r²SCAN+rVV10 gives a surface Hf atom (bonded to 6 O, and to F of the adsorbate; 1.8 Å below the adsorbate-free surface's top heavy atom) beside intact adsorbed SF4 on OH-terminated m-HfO2(-111) (terminal OH: 2.3 nm⁻², bridging OH: 2.3 nm⁻²) (θ = 0.76 nm⁻²) (remark: partly dissociated, with a bond stretched by over 18%; at best metastable, as a reacted form is lower) a minimum bond distance r_min(Hf–O) of 2.10 Å, a longest Hf-O bond distance of 2.26 Å and a surface–adsorbate Hf–F bond length of 2.09 Å.